Calculated properties

La3TiO4Cl5 (Pnma, No. 62), -3% biaxial strain in the (100) plane
functional: HSE06
computed electronic band gap: 5.20 eV